Calculations on the elementary step RhCl(PF3)2* → Rh(PF3)2* + Cl* on B-covered Rh(111) with 23.5 preadsorbed B atoms per nm² (simulation cell of 1.57 nm² in the surface plane) with optB88-vdW//rev-vdW-DF2 (remark: the same calculation in rev-vdW-DF2 missed its lab check on clean surfaces' barriers; the layer has a lower arrangement that the search missed; the surface itself rearranges; the search may have missed a lower arrangement of the layer; no saddle, and the path may rise further) yield an energy of the proposed path's top relative to the gas-phase reactant of -4.00 eV.

Calculations on the homogeneous gas reaction in which TaH2I3 and BH3 swap ligands to yield TaH3I2 and BH2I with ωB97M-V//ωB97X-D3(BJ) (remark: not checked against measurements) yield a reaction enthalpy at 298 K of 71.2 kJ/mol, a Gibbs energy of reaction at 100 °C and 1 bar of 57.3 kJ/mol, a Gibbs energy of reaction at 200 °C and 1 bar of 53.0 kJ/mol, a Gibbs energy of reaction at 300 °C and 1 bar of 48.6 kJ/mol and a Gibbs energy of reaction at 400 °C and 1 bar of 44.0 kJ/mol.

Calculations on the band of the Si-O stretch of OH bonded to Si (mixed with the bend of OH bonded to Si; motion of the slab's own bonds; 5 modes per cell) at the reacting site before the step Hf-O-H* + AlMe3 → Hf-O-AlMe2* + CH4 (earlier: HfCl4 binds at O-H and loses Cl as HCl, then H2O replaces the grafted group's Cl with OH, releasing HCl (three times)) on hydroxylated (101) face of α-cristobalite SiO2 with 4.9 OH nm⁻² present as single silanols (lateral cell size 1.6 nm²) with rev-vdW-DF2 yield a mean length of the stretching bonds of 1.636 Å.

Calculations on the 21 O atoms (those within 4 Å of the defect) at an O vacancy with one H 4.0 Å away (charge +1; as H on metal; the missing O was bonded to 1 In and 2 Zn; the metals nearest to the vacant site are Zn at 1.8 Å, In at 2.2 Å, Zn at 2.3 Å, In at 2.8 Å and Ga at 3.1 Å) in non-crystalline InGaZnO4 formed by cooling at 270 kelvin per picosecond with r2SCAN (remark: not checked against measurements; a learned potential made the glass; includes a lasting rearrangement of the glass; without the cell's charged background, about 0.2 eV higher per unit of positive charge) yield a mean initial-state O 1s binding-energy shift (relative to the same atoms without the defect) of 0.10 eV.